Computed values

r2SCAN+rVV10 gives the ligand transfer F* + SiCl(CH3)3 → Cl* + SiF(CH3)3, which hands Cl to a top La atom (originally bonded to 9 F) on (0001)-oriented LaF₃ surface (simulation cell with a 1.33 nm² cross-section parallel to the surface) a length of the new Cl-La bond in the product of 3.07 Å.